Computed values

LAK on r2SCAN geometries run on amorphous InGaZnO4 of low density (5.53 g/cm³), In atom (neighbours O at 2.08, 2.13, 2.13, 2.22 and 2.39 Å; nearest metal Zn at 3.13 Å; 2.81 Å from the defect) at an O vacancy holding one H (charge 0; as H on metal; the missing O was bonded to 3 In and 1 Ga; nearest metals In at 1.9 Å, Zn at 2.1 Å, In at 2.3 Å, Ga at 3.0 Å and Ga at 3.5 Å) (remark: a learned potential made the glass; this form is never the stable one in HSE06) finished: spin-up minus spin-down s-electron count in the atomic PAW sphere = 0.010 electrons, p-orbital spin population in the atom's PAW sphere = 0.006 electrons, l = 2 spin population in the atom's PAW augmentation sphere = 0.001 electrons
r²SCAN run on amorphous In-Ga-Zn oxide (In:Ga:Zn = 3:2:1), In atom (neighbours O at 2.03, 2.11, 2.21 and 2.62 Å; nearest metal Ga at 3.37 Å; 1.85 Å from the defect) with the most spin in its sphere at an O vacancy (charge +1; the missing O was bonded to 2 In and 1 Ga; nearest metals In at 1.8 Å, In at 2.1 Å, Ga at 2.3 Å, In at 3.0 Å and Ga at 3.4 Å) (remark: a learned potential made the glass; it may ionize in a larger cell; this form is never the stable one in HSE06) finished: spin-up minus spin-down s-electron count in the atomic PAW sphere = 0.141 electrons, p-orbital spin population in the atom's PAW sphere = 0.087 electrons, l = 2 spin population in the atom's PAW augmentation sphere = 0.000 electrons